Simulation summary

With LAK on r2SCAN geometries, we obtain for an In atom (neighbours O at 2.08, 2.08, 2.11, 2.12 and 2.25 Å; nearest metal Ga at 3.17 Å; 4.44 Å from the defect) at an O vacancy with one H 3.4 Å away (charge 0; as H on metal; the missing O was bonded to 2 In and 2 Ga; the metals nearest to the vacant site are In at 2.2 Å, In at 2.3 Å, Zn at 2.4 Å, In at 2.7 Å and Ga at 3.2 Å) in non-crystalline In–Ga–Zn oxide with [In]:[Ga]:[Zn] = 2:3:1 (remark: not checked against measurements; a learned potential made the glass; the isotropic part lacks core polarization; this form is never the stable one in HSE06) an isotropic hyperfine constant A_iso of ¹¹⁵In of 101 MHz, a smallest-magnitude eigenvalue of the In-115 hyperfine matrix of 98.0 MHz, a middle eigenvalue of the In-115 hyperfine matrix (ordered by magnitude) of 98.0 MHz and a principal hyperfine parameter Aii of ¹¹⁵In (largest in magnitude) of 107 MHz.
Calculations on an In atom (neighbours O at 2.09, 2.12, 2.18 and 2.24 Å; H at 2.09 Å; nearest metal Zn at 3.11 Å; 2.09 Å from the defect) at an O vacancy with one H 2.0 Å away (charge 0; as H on metal; the missing O was bonded to 2 In and 2 Zn; the metals nearest to the vacant site are In at 2.1 Å, In at 2.2 Å, Zn at 2.2 Å, Zn at 2.4 Å and Zn at 3.4 Å) in non-crystalline In–Ga–Zn oxide with [In]:[Ga]:[Zn] = 2:1:1 with HSE06 on r2SCAN geometries (remark: not checked against measurements; a learned potential made the glass; it may ionize in a larger cell; this method's Ga and In couplings were 30 to 70% too small in two measured radicals; the isotropic part lacks core polarization; this form is never the stable one in HSE06) yield an isotropic hyperfine constant A_iso of ¹¹⁵In of 623 MHz, a smallest-magnitude eigenvalue of the In-115 hyperfine matrix of 590 MHz, a middle eigenvalue of the In-115 hyperfine matrix (ordered by magnitude) of 594 MHz and a principal hyperfine parameter Aii of ¹¹⁵In (largest in magnitude) of 686 MHz.
Calculations on an In atom (neighbours O at 2.14, 2.14, 2.21, 2.23, 2.26 and 2.29 Å; nearest metal Zn at 3.02 Å; 4.92 Å from the defect) at an O vacancy with one H 3.3 Å away (charge 0; as H on metal; the missing O was bonded to 1 In and 2 Zn; the metals nearest to the vacant site are In at 2.0 Å, In at 2.0 Å, In at 2.6 Å, In at 2.7 Å and In at 3.8 Å) in amorphous In-Zn oxide (In:Zn = 2:1) with LAK on r2SCAN geometries (remark: not checked against measurements; a learned potential made the glass; it may ionize in a larger cell; the isotropic part lacks core polarization; this form is never the stable one in HSE06) yield an isotropic hyperfine constant A_iso of ¹¹⁵In of 78.0 MHz, a smallest-magnitude eigenvalue of the In-115 hyperfine matrix of 75.0 MHz, a middle eigenvalue of the In-115 hyperfine matrix (ordered by magnitude) of 75.0 MHz and a principal hyperfine parameter Aii of ¹¹⁵In (largest in magnitude) of 85.0 MHz.
With HSE06 on r2SCAN geometries, we obtain for an In atom (neighbours O at 2.08, 2.11, 2.14, 2.17 and 2.20 Å; nearest metal Zn at 3.06 Å; 4.86 Å from the defect) at an O vacancy with one H 2.7 Å away (charge 0; as H on metal; the missing O was bonded to 2 In and 2 Zn; the metals nearest to the vacant site are In at 2.0 Å, Zn at 2.0 Å, In at 2.2 Å, Zn at 2.7 Å and Ga at 3.6 Å) in non-crystalline In–Ga–Zn oxide with [In]:[Ga]:[Zn] = 5:1:6 (remark: not checked against measurements; a learned potential made the glass; this method's Ga and In couplings were 30 to 70% too small in two measured radicals; the isotropic part lacks core polarization; this form is never the stable one in HSE06) an isotropic hyperfine constant A_iso of ¹¹⁵In of 30.0 MHz, a smallest-magnitude eigenvalue of the In-115 hyperfine matrix of 28.7 MHz, a middle eigenvalue of the In-115 hyperfine matrix (ordered by magnitude) of 28.7 MHz and a principal hyperfine parameter Aii of ¹¹⁵In (largest in magnitude) of 32.5 MHz.
Calculations on an In atom (neighbours O at 2.08, 2.11, 2.12, 2.12 and 2.15 Å; nearest metal Zn at 3.05 Å; 4.89 Å from the defect) at an O vacancy holding one H (charge 0; as H on metal; the missing O was bonded to 1 In, 1 Ga and 1 Zn; nearest metals Ga at 1.7 Å, Zn at 2.2 Å, In at 2.6 Å, Zn at 3.1 Å and Zn at 3.5 Å) in low-density a-InGaZnO4 (ρ = 5.53 g/cm³) with r2SCAN (remark: not checked against measurements; a learned potential made the glass; this method's Ga and In couplings were 30 to 70% too small in two measured radicals; the isotropic part lacks core polarization; this form is never the stable one in HSE06) yield an isotropic hyperfine constant A_iso of ¹¹⁵In of 45.7 MHz, a smallest-magnitude eigenvalue of the In-115 hyperfine matrix of 44.3 MHz, a middle eigenvalue of the In-115 hyperfine matrix (ordered by magnitude) of 44.8 MHz and a principal hyperfine parameter Aii of ¹¹⁵In (largest in magnitude) of 48.0 MHz.
With r2SCAN, we obtain for an In atom (neighbours O at 2.05, 2.10, 2.12, 2.19 and 2.28 Å; nearest metal Ga at 3.05 Å; 2.29 Å from the defect) at an O vacancy with one H 3.7 Å away (charge 0; as H on metal; the missing O was bonded to 3 Ga; the metals nearest to the vacant site are Ga at 1.7 Å, In at 2.2 Å, In at 2.3 Å, In at 3.0 Å and Ga at 3.4 Å) in a-InGaO (In:Ga = 1:2) (remark: not checked against measurements; a learned potential made the glass; this method's Ga and In couplings were 30 to 70% too small in two measured radicals; the isotropic part lacks core polarization; this form is never the stable one in HSE06) an isotropic hyperfine constant A_iso of ¹¹⁵In of 186 MHz, a smallest-magnitude eigenvalue of the In-115 hyperfine matrix of 176 MHz, a middle eigenvalue of the In-115 hyperfine matrix (ordered by magnitude) of 178 MHz and a principal hyperfine parameter Aii of ¹¹⁵In (largest in magnitude) of 204 MHz.
Calculations on an In atom (neighbours O at 2.03, 2.06 and 2.10 Å; nearest metal Zn at 2.70 Å; 3.54 Å from the defect) with the most spin in its sphere at an O vacancy holding one H (charge 0; as H on metal; the missing O was bonded to 2 In and 1 Zn; nearest metals Zn at 1.8 Å, In at 1.8 Å, In at 3.3 Å, Ga at 3.5 Å and In at 3.5 Å) in amorphous In-Ga-Zn oxide (In:Ga:Zn = 4:2:3) with LAK on r2SCAN geometries (remark: not checked against measurements; a learned potential made the glass; it may ionize in a larger cell; the isotropic part lacks core polarization; this form is never the stable one in HSE06) yield an isotropic hyperfine constant A_iso of ¹¹⁵In of 4918 MHz, a smallest-magnitude eigenvalue of the In-115 hyperfine matrix of 4821 MHz, a middle eigenvalue of the In-115 hyperfine matrix (ordered by magnitude) of 4822 MHz and a principal hyperfine parameter Aii of ¹¹⁵In (largest in magnitude) of 5111 MHz.
Calculations on an In atom (neighbours O at 2.10, 2.12, 2.18, 2.24, 2.26 and 2.44 Å; nearest metal Ga at 3.06 Å; 4.8 Å from the defect) at an O vacancy with one H 3.2 Å away (charge 0; as H on metal; the missing O was bonded to 1 In and 2 Ga; the metals nearest to the vacant site are In at 1.6 Å, Ga at 2.0 Å, Ga at 2.7 Å, Ga at 3.5 Å and In at 3.7 Å) in a-InGaO (In:Ga = 1:1) with r2SCAN (remark: not checked against measurements; a learned potential made the glass; this method's Ga and In couplings were 30 to 70% too small in two measured radicals; the isotropic part lacks core polarization; this form is never the stable one in HSE06) yield an isotropic hyperfine constant A_iso of ¹¹⁵In of 45.7 MHz, a smallest-magnitude eigenvalue of the In-115 hyperfine matrix of 43.1 MHz, a middle eigenvalue of the In-115 hyperfine matrix (ordered by magnitude) of 43.9 MHz and a principal hyperfine parameter Aii of ¹¹⁵In (largest in magnitude) of 50.3 MHz.